{"formula": "Mg5SSe4", "sg": "Immm", "case": "at 4 GPa", "xc": "PBEsol", "mean atomic volume [Å^3/atom]": 18.6}
{"formula": "InAl4As2Sb3", "sg": "Cm", "xc": "r2SCAN", "calculated band gap [eV]": 1.18}